Calculated properties

When a Ga atom (bonded to 4 O; 3.48 Å from the defect) at interstitial H (charge -1; as H on metal; nearest metals In at 1.7 Å, Ga at 3.1 Å, Ga at 3.5 Å, Zn at 3.7 Å and Ga at 3.7 Å) in InGaZnO4 (amorphous, low density, 5.24 g/cm³) is calculated with LAK on r²SCAN geometries (remark: such values missed their lab check; a learned potential made the glass; usually not the lowest form at this charge), the quadrupole interaction constant C_Q of the ⁷¹Ga nucleus is 15.1 MHz.